rev-vdW-DF2//r²SCAN+rVV10 predicts that the reaction HBr(g) → HBr(surface, split or whole) on initially clean TiO2-terminated tetragonal SrTiO3(001) slab with 0.8 HBr per square nanometre adsorbed (in-plane supercell area: 1.21 nm2) (remark: not checked against measurements) has a cumulative average reaction energy up to this coverage, starting from zero of -1.78 eV.
RPBE//rev-vdW-DF2 predicts that dissociation of adsorbed HF into adsorbed F and H on Si-terminated HfSi(210), lattice axes ordered b < c < a (remark: not checked against measurements) has a reaction energy with each species adsorbed separately of -1.29 eV.
r²SCAN+rVV10//rev-vdW-DF2 gives the reaction Rh(C2H4)2(acac)* → Rh(C2H4)2* + acac* on Rh(211) precovered with 4.5 Si per nm² (1.78 nm² cell, acac: acetylacetonate) (remark: the same calculation in rev-vdW-DF2 missed its lab check on clean surfaces' barriers; the slab's lower magnetic state isn't used; it binds differently on the clean surface) a coverage-induced shift of the transition-state energy from its clean-surface value, both relative to the gas phase of -0.25 eV.
r²SCAN+rVV10 gives a single magnesium adatom on a bare InAs(110) surface (remark: this method missed its lab check on metal adatoms; the adatom is metastable, as it's lower once it enters or rearranges the surface) an adsorption energy relative to the free atom (negative = bound) of -1.674 eV.
HSE06 ΔSCF on r²SCAN geometries predicts that a Ga atom (neighbours O at 1.82, 1.84 and 1.86 Å; H at 1.68 Å; nearest metal Zn at 2.77 Å; 1.68 Å from the defect) at an O vacancy with one H 4.0 Å away (charge -1; as H on metal; the missing O was bonded to 1 Ga and 2 Zn; the metals nearest to the vacant site are Zn at 1.4 Å, Zn at 1.7 Å, Ga at 2.1 Å, Ga at 3.1 Å and Zn at 3.2 Å) in a-GaZnO (Ga:Zn = 1:2) (remark: not checked against measurements; a learned potential made the glass; metals trap two of the electrons, and in HSE06 such forms are almost never as stable as charge +1; without the cell's charged background, about 0.2 eV higher per unit of positive charge) has a gallium 2p core-level binding energy minus its mean value in the film without defects of 0.05 eV.
HISS predicts that oxygen vacancy (V_O) close to the interface between amorphous ZrO2 and amorphous SiO2 (5.7 Å into the a-ZrO2 layer from interface 2, bonded to 3 Zr, E_F at E_V(a-ZrO2), reference: O2 molecules) (remark: one site in one model; a lower structure may be missing; not checked against measurements) has an E_f (q = +2) of -1.31 eV.
rev-vdW-DF2 + harmonic transition-state theory gives H in-diffusion at the Si-terminated (10-11) surface of hexagonal MoSi2 (H areal density 1.4 nm⁻², initial state: most stable surface site, final state: most stable subsurface site no deeper than 2.15 Å, no tunneling) (remark: not checked against measurements) a log₁₀[k(200 °C)/s⁻¹] of 1.9, a log₁₀[k(300 °C)/s⁻¹] of 3.9 and a log₁₀[k(400 °C)/s⁻¹] of 5.4.
HSE06 predicts that interstitial O near the interface of SiO2 on Si3N4 (1.4 Å into the amorphous Si3N4 from interface 2, bonded to 2 Si at charge +2, bonded to 2 Si at charge -2) (remark: one site in one model; the glass itself may hold the carrier; includes a wider rearrangement of the stack; the defect moves or rebonds away from this site; not converged with the cell's size; its depth differs with its charge; this method missed its lab check) has an E_t − E_v (+2/+1), a-Si3N4 of 0.17 eV, an energy from the +2/+1 transition level up to the amorphous Si3N4 CBM of 4.28 eV, an E_t − E_v (+2/+1), a-SiO2 of 2.50 eV and an energy from the +2/+1 transition level up to the amorphous SiO2 CBM of 4.97 eV.
r²SCAN on HSE06 geometries gives substitutional osmium on the zirconium site (OsZr) in monoclinic zirconium dioxide (charge +2, spin 1, about C1 symmetry, nucleus: Zr with 7 O at 2.04 to 2.27 Å, 3.46 Å from the atom with the most spin) (remark: not checked against measurements) a C_Q(⁹¹Zr) of -27.8 MHz.
HSE06 on r²SCAN geometries gives sulfur on the arsenic sublattice at the As core of a vacancy-type Frank partial in cubic GaAs (gallium(III) arsenide) in F-43m (b = 1/3⟨111⟩, line direction ⟨110⟩, stacking fault on (111), lowest-energy core structure found, one defect per 16.0 Å of dislocation line) (remark: the same calculation in r2SCAN missed its lab check in Si; the clean core has a lower form, which was corrected for; includes the potential of a charged line, which depends on the cell) a defect–dislocation interaction energy, attraction counted as positive, Fermi energy 0.26 eV above the valence band edge of 0.85 eV and a defect–dislocation interaction energy, attraction counted as positive, Fermi energy 1.22 eV above the valence band edge of 1.42 eV.
HSE06 on r²SCAN geometries predicts that an O atom (bonded to 2 In and 2 Zn; 2.72 Å from the defect) at an O vacancy with one H 4.0 Å away (charge +1; as H on metal; the missing O was bonded to 1 In and 2 Zn; the metals nearest to the vacant site are Zn at 1.8 Å, In at 2.2 Å, Zn at 2.3 Å, In at 2.8 Å and Ga at 3.1 Å) in amorphous InGaZnO4 (cooled at 270 K/ps) (remark: such values missed their lab check; a learned potential made the glass; includes a lasting rearrangement of the glass; the sign means little, as η is near 1) has a ¹⁷O C_Q of -2.34 MHz.
ωB97M-V/SMD//B3LYP-D4 gives W–O bond cleavage in WO2(OH)-OWO2OH (a cluster model of WO3) by H3PO4 in aqueous solution (1 M etchant, 4 more waters treated explicitly, bond from the metal to the incoming group forms first) (remark: this method missed its lab check; includes the metal's uptake of water; the metal may hold too few waters; forms with a further bridge, which can be much lower, were left out) a G_rel of the reactant complex (RC) at 25 °C, with the infinitely separated reactants set to zero of -55.1 kJ mol⁻¹, a ΔG of the first intermediate (bond unbroken, new non-aqua ligand on the metal) vs. separated reactants at 25 °C of -18.1 kJ mol⁻¹, a G(TS2) − G(separated reactants) for H transfer at 25 °C of -3.3 kJ mol⁻¹, a ΔG(IM2) relative to isolated reactants (bond unbroken, new metal-bound group other than H₂O, T = 25 °C) of -47.9 kJ mol⁻¹, a TS3 free energy referenced to the free reactants (H transfer, 25 °C) of -15.6 kJ mol⁻¹ and a Gibbs free energy of the third intermediate (bond intact, new non-water ligand on the metal) relative to the separated reactants at 25 °C of -43.1 kJ mol⁻¹.
r²SCAN+rVV10 gives Se-for-anion substituted P42/nmc ZrO2, 3.12% of the anion sites (fully relaxed Zr32O62Se2 supercell) (remark: this method missed its lab check; the tetragonal cell is distorted, and is tetragonal only on average; the cell is held, and may deform if free) an orientationally averaged static dielectric constant, clamped cell of 49.4, a smallest principal static relative permittivity, strain-clamped of 20.9, a middle principal static relative permittivity at fixed strain of 49.5 and a largest eigenvalue of the static dielectric tensor at fixed strain of 77.8.
HSE06 gives B on Si's site next to F on O's site in HfSiO4 in I41/amd (charge -1, spin 1/2, about Cs symmetry, nucleus: O with 1 B at 1.44 Å and 2 Hf at 2.13 to 2.24 Å, 1.44 Å from the atom with the most spin) (remark: this charge is never the stable one) an isotropic ¹⁷O hyperfine constant A_iso of -44.6 MHz, an anisotropic ¹⁷O hyperfine coupling constant b (A∥ = a + 2b) of -5.74 MHz, an eQV_zz/h at the ¹⁷O nucleus of -4.27 MHz, an EFG asymmetry (V_xx − V_yy)/V_zz of 0.87, a spin density integrated over the atom's Voronoi cell of 0.043 electrons and a local s-channel spin population (PAW-sphere projection) of 0.005 electrons.
HSE06 ΔSCF on r²SCAN geometries gives an In atom (neighbours O at 2.05, 2.11, 2.14, 2.14, 2.25 and 2.48 Å; nearest metal Ga at 3.11 Å) in a-InGaO (In:Ga = 1:5) (non-defective cell, melt-quench realization 6) (remark: not checked against measurements; a learned potential made the glass) an indium 3d core-level binding energy minus its mean value in the film without defects of 0.06 eV.
r²SCAN-D4//ωB97X-D3(BJ) gives the gas-phase dissociative ionization e⁻ + HfEt(NMe2) → HfEt + NMe2⁺ (rearranged) + 2 e⁻ (remark: not checked against measurements; the spin-orbit correction may lower a closed shell slightly too much) a thermochemical threshold E_th(0 K) of 9.91 eV.
r²SCAN gives an additional O atom in a-ZrB2 (most stable site in one supercell, with Zr atoms at 2.07, 2.08, 2.08 and 2.10 Å) (remark: a learned potential made the glass) a QTAIM charge on O of -1.35 e, an approximate partial volume of O of 6.7 Å3 and a maximum host-atom displacement (B atom) of 0.39 Å.
RPBE on r²SCAN+rVV10 geometries gives one zirconium atom on an unsupported GaSe monolayer with one selenium vacancy on the upper side (remark: the same calculation in r2SCAN+rVV10 missed its lab check; a lower state that displaces an atom of the sheet isn't counted) a binding strength at the deepest site, measured from the isolated atom (positive if bound) of 4.99 eV and a ΔE_min (ref. adatom on pristine sheet) of -0.24 eV.
rev-vdW-DF2 predicts that the reaction AlH3(N(CH3)3)* → AlH3* + N(CH3)3* on Al-terminated RuAl(100) precovered with 7.4 CO per nm² (periodic surface cell of 1.07 square nanometres) (remark: this method missed its lab check on clean surfaces' barriers; only an estimate, as no saddle converged) has an activation energy (E_a) relative to the adsorbed reactant state of 1.31 eV, a transition-state energy relative to the gas-phase reactant of -1.15 eV and a coverage-induced shift of the transition-state energy from its clean-surface value, both relative to the gas phase of 0.20 eV.
r²SCAN predicts that cleavage through a sheet of Ta on Ru sites in the (0001) plane of Ru in P63/mmc (3.95 Ta per nm² or 1 per 4 primitive cells of the plane, neutral cell, cut between atomic planes 2.13 Å apart, with Ta on the relaxed surface after cleaving) has a net Bader charge of tantalum of 1.23 e, a shortest Ta-Ru interatomic distance of 2.66 Å and a Ta height above the topmost host atom of 0.06 Å.
HSE06 on r²SCAN geometries gives ZnTe (F-43m) with 6.25% of the Te atoms replaced by Sb (1.1×10²¹ cm⁻³) (periodic impurity array (q = 0), undoped r2SCAN+rVV10 latt. params., w/o SOC) (remark: this method missed its lab check) a calculated energy gap change of the dopant-free host with an equal number of holes in a homogeneous neutralizing background of -0.010 eV, a shift of the absorption edge to higher energy in the dopant-free host with the same number of holes in jellium of 0.460 eV, an optical mass of the pristine host at the same hole density with compensating jellium of 0.533 mₑ and a bare plasma energy of the undoped host with the same number of holes in jellium of 1.70 eV.
PBEsol on rescaled r²SCAN geometries predicts that He migration by the interstitial mechanism in TiAlN2 in I41/amd (remark: not checked against measurements) has a classical migration barrier in the [001] direction (no zero-point correction) of 0.31 eV and a migration energy E_m along [001] including r2SCAN ZPE of 0.26 eV.
r²SCAN+rVV10 on rescaled rev-vdW-DF2 geometries gives substitutional Sn on a top-layer Ti site of the Si/Ti-terminated C54 TiSi2(131) surface (a < b < c setting) (remark: the same calculation in rev-vdW-DF2 missed its lab check on pure metals) a formation energy of substitutional Sn on the Ti site (relative to bulk solid α-Sn and Ti) of 1.20 eV and a solute segregation energy (zero at the corresponding site 4.6 Å deep, negative where this site is more stable) of -3.19 eV.
HSE06 (partly with r²SCAN force constants) + T-matrix gives substitutional beryllium on the silicon site (BeSi) in 3C-silicon carbide in F-43m (charge state -1, 1 unpaired electron) (remark: not checked against measurements; the defect's scattering is probably a little low; a charged defect's resonance can depend on the cell's size; leaves out scattering by the defect's spin or reorientation; from a small supercell, whose images affect the defect strongly) a frequency of the lowest phonon-scattering resonance, sharp or broad, determined from scattering phase shifts of 12 THz.
ωB97M-V//ωB97X-D3(BJ) predicts that the gas-phase dissociative electron attachment e⁻ + TeH(OtBu) → Te(OtBu)⁻ + H (remark: not checked against measurements) has a thermochemical threshold E_th(0 K) of 0.74 eV.
r²SCAN-D4//ωB97X-D3(BJ) predicts that the gas-phase oxidative addition Rh(EtCp) + H2O → RhH(EtCp)(OH) (remark: the same calculation in ωB97M-V missed its lab check on activation energies) has an enthalpy barrier at 298 K with respect to the free reactants on the singlet potential energy surface of -18.7 kJ mol⁻¹.
binary-encounter-Bethe (BEB) theory on Hartree-Fock orbitals with an ωB97M-V threshold predicts that gaseous InMeBr (name: bromo(methyl)indium) (remark: this method missed its lab check) has a peak value of the total electron ionisation cross-section Q_ion of 11.4 Å².
ωB97M-V//r²SCAN+rVV10 predicts that the ligand transfer F* + SiCl3(CH3) → Cl* + SiFCl2(CH3), which hands Cl to a top Hf atom (originally bonded to 6 F) on (100)-oriented HfF4 surface (in-plane supercell area: 1.52 nm2) (remark: not checked against measurements) has a most strongly bound state energy found, relative to the isolated reactants of -1.26 eV and a ΔE from the most strongly bound state found to the isolated products of 0.98 eV.
B2GP-PLYP-D3(BJ)//ωB97X-D3(BJ) gives gaseous Ge(OH)(iPr-amd) (name: (N,N'-diisopropylacetamidinato)(hydroxo)germanium) (remark: not checked against measurements; the ion is at best metastable; a dipole-bound anion wouldn't show in this basis) an adiabatic electron affinity (AEA) for forming the rearranged anion of -0.07 eV.
r²SCAN on r²SCAN+rVV10 geometries predicts that a surface O atom (bonded to H and Zn, and to Ga of the adsorbate; accepting an H bond from O; 0.1 Å above the adsorbate-free surface's top heavy atom) beside the adsorbed product of the step O-H* + GaMe3 → O-GaMe2* + CH4 on hydroxylated wurtzite ZnO(10-10) (OH_t 3.0 nm⁻², OH_br 3.0 nm⁻², H2O 3.0 nm⁻²) (surface concentration Γ = 0.75 nm⁻²) (remark: the product may have lower forms) has a ground-state Bader charge of O of -1.28 e and a Bader charge of O with the core hole (hole charge included) of -0.99 e.
RPBE on r²SCAN+rVV10 geometries gives a shorted capacitor of polar (Pca21) ZrO2 (001) between W(110) electrodes (8 cation planes thick, bcc W strained to fit the film, abrupt single-domain model, polarization counted from cubic fluorite, with 1/2 O removed and 1/2 N added for each outermost cation at its top interface, polarized away from the top interface) (remark: not checked against measurements; includes any change in the interface's reconstruction) an energy change from the stoichiometric interface (relative to O2 and N2 at 0 K, uncorrected) of 1.83 eV per O replaced.
HSE06 gives a Si atom (bonded to 4 Si at 2.36 to 2.37 Å; 4.1 Å from the defect's centre; 0.7 Å into the Si from the interface) at interstitial H (charge +1; 1.3 Å into the Si from the interface) in a stack of strained Si pseudomorphic on Si0.75Ge0.25(001) (remark: one small model of the interface) a ground-state IAO charge of Si of 0.00 e.